Simulation summary

According to HSE06 on r2SCAN+rVV10 geometries, wurtzite AlN with Zn on 33.3% of the cation sites and Ta on 16.7% of the cation sites (stress-free, one quasi-random Al24Zn16Ta8N48 cell, uniform polarization reversal through the layered hexagonal structure) (remark: not checked against measurements) has a ferroelectric switching energy barrier of 122.1 meV per formula unit.
According to HSE06 on r2SCAN+rVV10 geometries, vacancy-compensated Al-doped Pca2₁ ZrO2, Al on 6.25% of cation sites and vacancies on 1.56% of O sites ((111) film at -1% biaxial strain, one quasi-random Zr30Al2O63 cell, uniform polarization reversal with the polar and spacer layers swapping roles) (remark: not checked against measurements; the polar phase is strongly distorted) has a ferroelectric switching energy barrier of 18.0 meV per formula unit.
At the r2SCAN+rVV10 level, wurtzite AlN with Lu on 16.7% of the cation sites ((0001) film at +1% biaxial strain, one quasi-random Al40Lu8N48 cell, lowest unconstrained path found for polarization reversal in 48 formula units) (remark: not checked against measurements) shows a ferroelectric switching energy barrier of 72.3 meV per formula unit.
At the HSE06 on r2SCAN+rVV10 geometries level, In/Nb co-substituted Pca2₁ HfO2 (In on 12.5% of cation sites, Nb on 12.5% of cation sites) (stress-free, one quasi-random Hf24In4Nb4O64 cell, uniform polarization reversal with oxygen crossing the cation planes, through Pbcm) (remark: not checked against measurements) shows a ferroelectric switching energy barrier of 172.7 meV per formula unit.
According to r2SCAN+rVV10, vacancy-compensated Ca-doped Pca2₁ Hf0.5Zr0.5O2, Ca on 3.12% of cation sites and vacancies on 1.56% of O sites ((111) film at +2% biaxial strain, one quasi-random Zr16Hf15CaO63 cell, uniform polarization reversal with the polar and spacer layers swapping roles) (remark: not checked against measurements; another path to the same state is lower) has a ferroelectric switching energy barrier of 71.7 meV per formula unit.
At the HSE06 on r2SCAN+rVV10 geometries level, lanthanum-doped wurtzite Al0.67Sc0.33N (8.33% of cation sites) ((0001) film at +2% biaxial strain, one quasi-random Al28Sc16La4N48 cell, uniform polarization reversal through the layered hexagonal structure) (remark: not checked against measurements) shows a ferroelectric switching energy barrier of 192.0 meV per formula unit.
According to r2SCAN+rVV10, Ti-doped polar orthorhombic Hf0.5Zr0.5O2 (Pca2₁) with Ti on 6.25% of cation sites ((111) film at +1% biaxial strain, one quasi-random Hf15Zr15Ti2O64 cell, uniform polarization reversal through the tetragonal structure) (remark: not checked against measurements) has a ferroelectric switching energy barrier of 55.8 meV per formula unit, an E_reversed − E_initial (dopants fixed in place) of 3.8 meV per formula unit, a half the switched polarization along c of 50.1 μC/cm² and an out-of-plane spontaneous polarization of 28.9 μC/cm².
According to r2SCAN meta-GGA, polar orthorhombic (Pca21) ZrO2 with Ce on 12.5% of the cation sites, with the dopants filling adjacent cation planes in turn, normal to the polar phase's c axis (stress-free, Zr28Ce4O64 cell, uniform polarization reversal with oxygen crossing the cation planes, through Pbcm) (remark: not checked against measurements) has a ferroelectric switching energy barrier of 143.4 meV per formula unit, an E_reversed − E_initial (dopants fixed in place) of -0.1 meV per formula unit and a half the switched polarization along c of 72.7 μC/cm².
According to r2SCAN+rVV10, wurtzite AlN with Ca on 8.33% of the cation sites and Ti on 8.33% of the cation sites (stress-free, one quasi-random Al40Ca4Ti4N48 cell, lowest unconstrained path found for polarization reversal in 48 formula units) (remark: not checked against measurements) has a ferroelectric switching energy barrier of 80.6 meV per formula unit.
According to r2SCAN+rVV10, polar orthorhombic (Pca21) HfO2 ((111) film at +2% biaxial strain, lowest unconstrained path found for polarization reversal in 32 formula units) (remark: not checked against measurements; the saddle is unconfirmed; may be too low) has a ferroelectric switching energy barrier of 26.7 meV per formula unit.
At the HSE06 on r2SCAN+rVV10 geometries level, scandium-doped wurtzite AlN (50% of cation sites) ((0001) film at -3% biaxial strain, one quasi-random Al24Sc24N48 cell, lowest unconstrained path found for polarization reversal in 48 formula units) (remark: not checked against measurements) shows a ferroelectric switching energy barrier of 59.9 meV per formula unit.
At the HSE06 on r2SCAN+rVV10 geometries level, Y/Nb co-substituted Pca2₁ ZrO2 (Y on 6.25% of cation sites, Nb on 6.25% of cation sites) ((001) film at -2% biaxial strain, one quasi-random Zr28Y2Nb2O64 cell, uniform polarization reversal through the tetragonal structure) (remark: not checked against measurements) shows a ferroelectric switching energy barrier of 32.1 meV per formula unit.
According to r2SCAN+rVV10, wurtzite Al0.67Sc0.33N with 4.17% Zn and 4.17% Ti on the cation sublattice (stress-free, one quasi-random Al28Sc16Ti2Zn2N48 cell, lowest unconstrained path found for polarization reversal in 48 formula units) (remark: not checked against measurements; its saddle is one of uniform reversal) has a ferroelectric switching energy barrier of 51.0 meV per formula unit.
According to DFT-LDA, vacancy-compensated Al-doped Pca2₁ Hf0.5Zr0.5O2, Al on 6.25% of cation sites and vacancies on 1.56% of O sites ((001) film at -3% biaxial strain, one quasi-random Hf15Zr15Al2O63 cell, uniform polarization reversal with the polar and spacer layers swapping roles) (remark: not checked against measurements) has a ferroelectric switching energy barrier of 49.5 meV per formula unit, an E_reversed − E_initial (dopants fixed in place) of 38.6 meV per formula unit and a half the switched polarization along c of 54.1 μC/cm².
At the r2SCAN+rVV10 level, Ge-doped polar orthorhombic Hf0.25Zr0.75O2 (Pca2₁) with Ge on 6.25% of cation sites (stress-free, one quasi-random Zr23Hf7Ge2O64 cell, uniform polarization reversal with the polar and spacer layers swapping roles) (remark: not checked against measurements; the band's highest image may be no saddle; another path to the same state is lower) shows a ferroelectric switching energy barrier of 57.5 meV per formula unit.
According to r2SCAN meta-GGA, vacancy-compensated Y-doped Pca2₁ Hf0.5Zr0.5O2, Y on 12.5% of cation sites and vacancies on 3.12% of O sites (stress-free, one quasi-random Hf14Zr14Y4O62 cell, lowest unconstrained path found for polarization reversal in 32 formula units) (remark: not checked against measurements) has a ferroelectric switching energy barrier of 66.1 meV per formula unit.
At the DFT-LDA level, vacancy-compensated Ga-doped Pca2₁ Hf0.5Zr0.5O2, Ga on 12.5% of cation sites and vacancies on 3.12% of O sites (stress-free, one quasi-random Hf14Zr14Ga4O62 cell, lowest unconstrained path found for polarization reversal in 32 formula units) (remark: not checked against measurements) shows a ferroelectric switching energy barrier of 57.6 meV per formula unit.
At the r2SCAN+rVV10 level, wurtzite GaN with 25% Mg and 25% Zr on the cation sublattice (stress-free, one quasi-random Ga24Mg12Zr12N48 cell, lowest unconstrained path found for polarization reversal in 48 formula units) (remark: not checked against measurements) shows a ferroelectric switching energy barrier of 69.5 meV per formula unit.
At the DFT-LDA level, polar orthorhombic (Pca21) ZrO2 with La on 6.25% of the cation sites and Nb on 6.25% of the cation sites (stress-free, one quasi-random Zr28La2Nb2O64 cell, uniform polarization reversal with oxygen crossing the cation planes, through Pbcm) (remark: not checked against measurements) shows a ferroelectric switching energy barrier of 117.5 meV per formula unit, an E_reversed − E_initial (dopants fixed in place) of 1.2 meV per formula unit and a half the switched polarization along c of 67.0 μC/cm².
At the DFT (PBEsol) level, wurtzite GaN with La on 8.33% of the cation sites ((0001) film at 0% biaxial strain, one quasi-random Ga44La4N48 cell, lowest unconstrained path found for polarization reversal in 48 formula units) (remark: not checked against measurements) shows a ferroelectric switching energy barrier of 82.8 meV per formula unit.
According to HSE06 on r2SCAN+rVV10 geometries, boron-doped wurtzite Ga0.75Sc0.25N (12.5% of cation sites) (stress-free, one quasi-random Ga30Sc12B6N48 cell, lowest unconstrained path found for polarization reversal in 48 formula units) (remark: not checked against measurements) has a ferroelectric switching energy barrier of 58.2 meV per formula unit.
At the r2SCAN meta-GGA level, polar orthorhombic (Pca21) ZrO2 with La on 6.25% of the cation sites, Ti on 3.12% of the cation sites and compensating vacancies on 1.56% of the O sites (stress-free, one quasi-random Zr29La2TiO63 cell, uniform polarization reversal with the polar and spacer layers swapping roles) (remark: not checked against measurements) shows a ferroelectric switching energy barrier of 22.7 meV per formula unit, an E_reversed − E_initial (dopants fixed in place) of -1.6 meV per formula unit and a half the switched polarization along c of 44.7 μC/cm².
According to r2SCAN meta-GGA, vacancy-compensated Sc-doped Pca2₁ HfO2, Sc on 6.25% of cation sites and vacancies on 1.56% of O sites ((001) film at -3% biaxial strain, one quasi-random Hf30Sc2O63 cell, uniform polarization reversal through the tetragonal structure) (remark: not checked against measurements) has a ferroelectric switching energy barrier of 69.2 meV per formula unit, an E_reversed − E_initial (dopants fixed in place) of 7.0 meV per formula unit and a half the switched polarization along c of 57.7 μC/cm².
According to DFT-LDA, polar orthorhombic (Pca21) Hf0.25Zr0.75O2 with Ce on 3.12% of the cation sites (stress-free, one quasi-random Zr24Hf7CeO64 cell, uniform polarization reversal through the tetragonal structure) (remark: not checked against measurements) has a ferroelectric switching energy barrier of 39.6 meV per formula unit, an E_reversed − E_initial (dopants fixed in place) of -0.2 meV per formula unit and a half the switched polarization along c of 55.2 μC/cm².
According to r2SCAN meta-GGA, gadolinium-doped wurtzite GaN (16.7% of cation sites) ((0001) film at +2% biaxial strain, one quasi-random Ga40Gd8N48 cell, uniform polarization reversal through the layered hexagonal structure) (remark: not checked against measurements) has a ferroelectric switching energy barrier of 375.8 meV per formula unit and an E_reversed − E_initial (dopants fixed in place) of 2.2 meV per formula unit.
At the DFT-LDA level, polar orthorhombic (Pca21) ZrO2 with Ce on 9.38% of the cation sites (stress-free, one quasi-random Zr29Ce3O64 cell, uniform polarization reversal with oxygen crossing the cation planes, through Pbcm) (remark: not checked against measurements) shows a ferroelectric switching energy barrier of 131.8 meV per formula unit, an E_reversed − E_initial (dopants fixed in place) of -0.2 meV per formula unit and a half the switched polarization along c of 70.2 μC/cm².
At the r2SCAN meta-GGA level, vacancy-compensated Mg-doped Pca2₁ ZrO2, Mg on 3.12% of cation sites and vacancies on 1.56% of O sites ((111) film at +3% biaxial strain, one quasi-random Zr31MgO63 cell, uniform polarization reversal with the polar and spacer layers swapping roles) (remark: not checked against measurements; the polar phase is strongly distorted) shows a ferroelectric switching energy barrier of 13.2 meV per formula unit, an E_reversed − E_initial (dopants fixed in place) of 9.4 meV per formula unit and a half the switched polarization along c of 34.8 μC/cm².
At the r2SCAN+rVV10 level, vacancy-compensated Sr-doped Pca2₁ ZrO2, Sr on 3.12% of cation sites and vacancies on 1.56% of O sites ((001) film at -1% biaxial strain, one quasi-random Zr31SrO63 cell, uniform polarization reversal through the tetragonal structure) (remark: not checked against measurements) shows a ferroelectric switching energy barrier of 41.0 meV per formula unit, an E_reversed − E_initial (dopants fixed in place) of 29.2 meV per formula unit and a half the switched polarization along c of 51.1 μC/cm².
According to DFT-LDA, boron-doped wurtzite GaN (4.17% of cation sites) ((0001) film at -2% biaxial strain, one quasi-random Ga46B2N48 cell, lowest unconstrained path found for polarization reversal in 48 formula units) (remark: not checked against measurements) has a ferroelectric switching energy barrier of 127.0 meV per formula unit.
At the r2SCAN meta-GGA level, Ce-doped polar orthorhombic HfO2 (Pca2₁) with Ce on 6.25% of cation sites ((111) film at -2% biaxial strain, one quasi-random Hf30Ce2O64 cell, lowest unconstrained path found for polarization reversal in 32 formula units) (remark: not checked against measurements) shows a ferroelectric switching energy barrier of 34.8 meV per formula unit.
At the r2SCAN meta-GGA level, gadolinium-doped wurtzite AlN (8.33% of cation sites) ((0001) film at -2% biaxial strain, one quasi-random Al44Gd4N48 cell, lowest unconstrained path found for polarization reversal in 48 formula units) (remark: not checked against measurements) shows a ferroelectric switching energy barrier of 68.1 meV per formula unit.
At the HSE06 on r2SCAN+rVV10 geometries level, polar orthorhombic HfO2 containing Si on 6.25% of the cation sites in a planar arrangement, adjacent cation planes normal to the b axis being filled in turn (stress-free, Hf30Si2O64 cell, uniform polarization reversal through the tetragonal structure) (remark: not checked against measurements; the path passes a structure below both polar states) shows a ferroelectric switching energy barrier of 0.1 meV per formula unit.